Formula & Space group & Method & Polaron effective mass m$_p$* (holes) [m0] \\
\hline
Be1 Mg1 Se2 & Cm, monoclinic & r2SCAN meta-GGA & 0.95 \\
PdN2F2 & C2/m & r2SCAN+rVV10 and r2SCAN & 6.0 \\
ReTe2 & P-1 & r2SCAN+rVV10 and r2SCAN & 0.65 \\
Ag2 Mg1 S4 Sn1 & I-4, tetragonal & r2SCAN meta-GGA & 1.2 \\
O4 Sb2 Sr1 & C2/m, monoclinic & r2SCAN+rVV10 and r2SCAN & 5.9 \\
Ag2InGaTe2Se2 & C2 & r2SCAN+rVV10 and r2SCAN & 0.57 \\
Cu2InAlTe4 & I-42m & r2SCAN+rVV10 and r2SCAN & 0.50 \\
Ti(CO3)2 & P21/c & r2SCAN meta-GGA & 6.5 \\
In1 O3 Sc1 & R-3, rhombohedral & r2SCAN meta-GGA & 6.8 \\
Al1 Ca2 In1 S5 & Cmc2$_1$, orthorhombic & r2SCAN meta-GGA & 3.9 \\
S4 Sr1 Tb2 & Pnma, orthorhombic & r2SCAN meta-GGA & 1.8 \\
Ca1 O6 Sn1 Ti2 & Amm2, orthorhombic & r2SCAN meta-GGA & 2.5 \\
Mg2Ge2As3P & C2 & r2SCAN meta-GGA & 0.34 \\
CaMgIn4S8 & R3m & r2SCAN meta-GGA & 1.9 \\
Ho$_2$Se$_3$ (holmium(III) selenide) & Fddd, orthorhombic & r2SCAN+rVV10 and r2SCAN & 1.1 \\
O8 Ti3 Zn2 & C2/m, monoclinic & r2SCAN meta-GGA & 5.4 \\
AgGaTeSe & Cc & r2SCAN+rVV10 and r2SCAN & 0.28 \\
ordered In$_{0.5}$Ga$_{0.5}$N & Pmc2$_1$, orthorhombic & r2SCAN meta-GGA & 1.2 \\
CsBa2SnS4Cl & I4/mcm & r2SCAN+rVV10 and r2SCAN & 4.3 \\
ordered Mg$_{0.25}$Zn$_{0.75}$Se & I-42m, tetragonal & r2SCAN meta-GGA & 0.96 \\